gaseous SbCl2(OiPr), name: dichloro(isopropoxo)antimony; CCSD(T)//ωB97X-D3(BJ) (remark: not checked against measurements; the ion is at best metastable); adiabatic ionisation potential (AIP) 9.69 eV
gaseous LaEt(OH), name: ethyl(hydroxo)lanthanum; ωB97M-V//ωB97X-D3(BJ) (remark: not checked against measurements); first adiabatic ionization energy (cation relaxes to a rearranged structure) 4.70 eV
gaseous Cu(Me-amd)2, name: bis(N,N'-dimethylacetamidinato)copper; PBE0-D3(BJ)//ωB97X-D3(BJ) (remark: not checked against measurements; a ground state's spin is unsure); adiabatic ionisation potential (AIP) 6.69 eV
gaseous B(NH2)(NHtBu)2, name: aminobis(tert-butylamino)borane; PBE0-D3(BJ)//ωB97X-D3(BJ) (remark: not checked against measurements); adiabatic ionisation potential (AIP) 7.41 eV